Computed values

When a neutral Ga-on-Si antisite in Sc5Ga2Si (space group Fmmm) (32-atom cell) is calculated with DFT (r2SCAN), the D(E) averaged from about 0.4 eV below to about 0.4 eV above EF is 0.955 states/eV per atom.
We ran r2SCAN+D3(BJ)-ATM on Ge substituting for P (site 3 of 10) in SrSi7P10 (space group P1) (1 in 20) and found that its calculated largest energy gap near the Fermi level is 0.401 eV and its calculated gap between the highest occupied and lowest unoccupied levels is 0.401 eV.